Calculated properties

Crystal & Case & Method & Remark & Adsorption energy before reaction (negative if bound) [eV] & Reaction energy (from the separated reactants to the separated products) [eV] & Reaction energy (from the separated reactants to the adsorbed products, before desorption) [eV] & Desorption energy of the gaseous product [eV] \\
\hline
α-cristobalite SiO$_{2}$(101) surface with 4.9 single silanol groups/nm² & reaction O-H* + SiHMe3 → O-SiMe3* + H2 (first ligand exchange), in-plane supercell area of 1.63 nm² & HSE06-D3(BJ)//r2SCAN+rVV10 & not checked against measurements & -0.49 & -1.34 & -1.42 & 0.09 \\